Crystal  Symmetry  Functional  Average distance from the In site to its 12 nearest neighbors [Å]
AgAu8In2  C2/m  PBEsol  2.959
CoIn4Ni8  C2/m  PBEsol  2.673
AlCu4In  C2/m  PBEsol  2.770